Calculated properties

* YFeC2 in P4/nmm: PET-OMat-S (machine-learned potential) (remark: without LO-TO splitting) top zone-centre optical mode 1083 cm⁻¹
* L12 Pd₃Ti, (111) biaxial strain, ε = -1.2%: PBEsol (remark: without LO-TO splitting) top zone-centre optical mode 237 cm⁻¹
* SnAu₄Ag in F4̄3m: SevenNet-l3i5 (machine-learned potential) (remark: without LO-TO splitting) top zone-centre optical mode 204 cm⁻¹
* Ta₄Ti in Fmmm: MACE-MPA-0 (machine-learned potential) (remark: without LO-TO splitting) top zone-centre optical mode 145 cm⁻¹
* ZnNiFeTi in F4̄3m: PET-OMat-S (machine-learned potential) (remark: without LO-TO splitting) top zone-centre optical mode 253 cm⁻¹
* Y2FeNiGe4 in Amm2: r2SCAN (remark: without LO-TO splitting) top zone-centre optical mode 327 cm⁻¹
* ScPd6Te in P4/mmm: HSE06 (remark: without LO-TO splitting) top zone-centre optical mode 214 cm⁻¹
* Mo₂ZrSe₈ in P3̄m1: rev-vdW-DF2 (remark: without LO-TO splitting) top zone-centre optical mode 359 cm⁻¹
* W₂V₅ in R3̄m: PET-MAD-S 1.6 (machine-learned potential) (remark: without LO-TO splitting) top zone-centre optical mode 251 cm⁻¹
* Zn₄Pt₄MgLi₃ in Cm: PET-OMat-S (machine-learned potential) (remark: without LO-TO splitting) top zone-centre optical mode 410 cm⁻¹
* GaFeMo in I4mm: HSE06 (remark: doubtful; without LO-TO splitting) top zone-centre optical mode 292 cm⁻¹
* In₂Ir₃Sr in P6/mmm: PBEsol (remark: without LO-TO splitting) top zone-centre optical mode 240 cm⁻¹
* Cu₅U in F4̄3m: r2SCAN (remark: without LO-TO splitting) top zone-centre optical mode 323 cm⁻¹
* VFeCoAu in Pmmm: r2SCAN (remark: doubtful; without LO-TO splitting) top zone-centre optical mode 256 cm⁻¹
* FeCoIn in P63/mmc: MACE-MPA-0 (machine-learned potential) (remark: without LO-TO splitting) top zone-centre optical mode 235 cm⁻¹
* Fe3Co2Al3 in R3m: EAM (force field) (remark: without LO-TO splitting) top zone-centre optical mode 320 cm⁻¹
* MnIn₃Ca₂S₈ in R3̄m: SevenNet-l3i5 (machine-learned potential) (remark: without LO-TO splitting) top zone-centre optical mode 345 cm⁻¹
* Pt₂TeSe₆ in P3̄1m: PBEsol (remark: doubtful: differences from other cells or methods may come from unequal k-meshes, smearings or other settings; without LO-TO splitting) top zone-centre optical mode 199 cm⁻¹
* Hg₂SiTe₄ in I4̄2m: vdW-DF2 (remark: without LO-TO splitting) top zone-centre optical mode 312 cm⁻¹
* AlAuTe₂ in I4̄2d: LDA (remark: without LO-TO splitting) top zone-centre optical mode 322 cm⁻¹
* SrCoZnGa2 in P4/mmm: MACE-MPA-0 (machine-learned potential) (remark: without LO-TO splitting) top zone-centre optical mode 316 cm⁻¹
* ordered Sn₀.₁₂₅Ge₀.₈₁₂₅Si₀.₀₆₂₅ in P3m1: PET-OMat-S (machine-learned potential) (remark: without LO-TO splitting) top zone-centre optical mode 361 cm⁻¹
* ordered Ge₀.₈₇₅Si₀.₁₂₅ in P4̄m2, uniaxial strain ∥ [100]: +1%: GFN1-xTB (tight binding) (remark: without LO-TO splitting) top zone-centre optical mode 310 cm⁻¹
* VNb₂TaN₄ in Pmm2, (001) biaxial strain, ε = +1%: r2SCAN (remark: without LO-TO splitting) top zone-centre optical mode 644 cm⁻¹
* MnC₁₈N₅H₁₆O₄ in P1̄: r2SCAN+rVV10 (remark: without LO-TO splitting) top zone-centre optical mode 3201 cm⁻¹
* In8Pb2AsP3 in Pm: PBEsol (remark: without LO-TO splitting) top zone-centre optical mode 260 cm⁻¹
* AlFe₆Si in P4/mmm: PBEsol (remark: without LO-TO splitting) top zone-centre optical mode 370 cm⁻¹
* Ni₇Pt₅ in C222: MACE-MPA-0 (machine-learned potential) (remark: without LO-TO splitting) top zone-centre optical mode 237 cm⁻¹
* magnesium metaphosphate in P3̄1m: MACE-MPA-0 (machine-learned potential) (remark: without LO-TO splitting) top zone-centre optical mode 924 cm⁻¹
* InFe₅ in Cmmm: MACE-MPA-0 (machine-learned potential) (remark: without LO-TO splitting) top zone-centre optical mode 280 cm⁻¹
* NiRb₃H₆ in Fm3̄m: r2SCAN (remark: without LO-TO splitting) top zone-centre optical mode 1622 cm⁻¹
* Hg₅Cd₂S₄Se₃ in R3m: Stillinger-Weber (force field) (remark: without LO-TO splitting) top zone-centre optical mode 357 cm⁻¹